Computed values

single Mo adatom on Cu(111) with Ge in a quarter of its top layer
functional: r2SCAN+rVV10
remark: the added element's arrangement is assumed
d(ad–Cu), shortest, most stable site: 2.57 Å
adatom z coordinate at its ground-state site, with the clean surface's topmost atom at z = 0: 1.90 Å
QTAIM (Bader) charge at the minimum-energy site: 0.43 e
absolute value of the Hirshfeld-projected spin moment on the adatom, most stable site: 4.12 Bohr magnetons